Calculated properties

Y2Se5 (Cmcm) | r2SCAN+rVV10 | ΔH<sub>f</sub>: -1.57 eV per atom
EuCl4 (C2/m) | r2SCAN+rVV10 | ΔH<sub>f</sub>: -1.84 eV per atom
BaCu<sub>6</sub>Te<sub>6</sub>Se (P2, #3) | r2SCAN | ΔH<sub>f</sub>: -0.38 eV per atom
La<sub>4</sub>BiSbS<sub>2</sub> (P2/m, #10) | r2SCAN+rVV10 | ΔH<sub>f</sub>: -1.89 eV per atom
Y6BiAs2Te3 (C2/m) | r2SCAN+rVV10 | ΔH<sub>f</sub>: -1.63 eV per atom
Ba<sub>2</sub>Ag<sub>5</sub>Al<sub>5</sub> (Pmmm, #47) | r2SCAN | ΔH<sub>f</sub>: -0.24 eV per atom
K3Tl3CdI8 (R-3m) | r2SCAN+rVV10 | ΔH<sub>f</sub>: -1.07 eV per atom
V<sub>4</sub>Rh<sub>5</sub>In (P4/mmm, #123) | r2SCAN | ΔH<sub>f</sub>: -0.41 eV per atom
C<sub>14</sub>H<sub>18</sub>BrClN<sub>2</sub> (P-1, #2) | r2SCAN+rVV10 | ΔH<sub>f</sub>: -0.06 eV per atom
ScRhAl<sub>5</sub> (P4/mmm, #123) | r2SCAN | ΔH<sub>f</sub>: -0.67 eV per atom
C<sub>16</sub>H<sub>14</sub>N<sub>6</sub>O (P-1, #2) | r2SCAN+rVV10 | ΔH<sub>f</sub>: 0.03 eV per atom
FePaF6 (Immm) | r2SCAN+U | ΔH<sub>f</sub>: -3.50 eV per atom
Nb<sub>6</sub>MoZn (I4/mmm, #139) | r2SCAN | ΔH<sub>f</sub>: 0.01 eV per atom
InGa<sub>6</sub>Sn<sub>2</sub> (C2/m, #12) | r2SCAN | ΔH<sub>f</sub>: 0.13 eV per atom
C11H15N3O4S (P-1) | r2SCAN+rVV10 | ΔH<sub>f</sub>: -0.20 eV per atom
PaSn<sub>4</sub>S<sub>7</sub> (Cm, #8) | r2SCAN+rVV10 | ΔH<sub>f</sub>: -0.82 eV per atom